DFT results

With r2SCAN, we obtain for the P63mc phase of ZnO incorporating 1.2×10²¹ Re atoms per cm³ in place of 2.78% of its Zn atoms (periodic neutral dopants, r2SCAN lattice of the undoped material, dopant site symmetry 1, SOC not included) (remark: not checked against measurements; another form is close in energy, and other methods may prefer it) a calculated mean energy of the third-lowest majority-spin in-gap impurity band relative to the VBM of 1.21 eV, a calculated bottom of the third-lowest majority-spin impurity band in the gap (above the valence band edge) of 1.14 eV, a calculated top of the third-lowest majority-spin impurity band in the gap (above the valence band edge) of 1.28 eV, a third-lowest in-gap impurity band occupancy, majority channel of 100 %, a share on Re of the third-lowest majority-spin impurity band in the gap of 61 % and a share on Re's neighbors of the third-lowest majority-spin impurity band in the gap of 23 %.